Calculated properties

* Fe$_5$Ge$_3$ in P6$_3$/mcm, cobalt atom occupying an iron lattice site (CoFe) (8-fold site), site fraction 1/20: PET-OMat-S (machine-learned potential) substitution energy -0.05 eV
* ordered ScAs$_{0.25}$Sb$_{0.75}$ in Cmmm, tin atom occupying an antimony lattice site (SnSb) (site 2 of 2), site fraction 1/12: GGA-PBEsol substitution energy 1.09 eV
* Zr$_5$Al$_2$Sn in Fmmm, titanium atom occupying a zirconium lattice site (TiZr) (14-fold site), site fraction 1/20: HSE (remark: doubtful: this method may have relaxed the cell to another structure than the given one) substitution energy 0.22 eV
* LaSc$_3$Al$_8$ in Cm, magnesium atom occupying a scandium lattice site (MgSc) (next to 12 Al, 3 La and 1 Sc), site fraction 1/9: r2SCAN+SOC substitution energy 1.14 eV
* L1₂-ordered Pt$_3$Ag, scandium atom occupying a silver lattice site (ScAg), site fraction 1/8: r2SCAN+SOC substitution energy -4.48 eV
* W$_2$Ru$_3$Ir$_3$ in P$\bar{6}$m2, hafnium atom occupying a tungsten lattice site (HfW) (site 1 of 2), site fraction 1/6: r2SCAN+rVV10 (remark: doubtful: it includes the strain energy of another functional's geometry) substitution energy -0.92 eV
* Zr3GaN in Cmcm, H substituting for N, 1 in 6: GGA-PBEsol substitution energy 3.88 eV
* Al$_3$AsSb$_2$ in Pm, zinc atom occupying an aluminum lattice site (ZnAl) (site 4 of 6), site fraction 1/12: GGA-PBEsol substitution energy 0.68 eV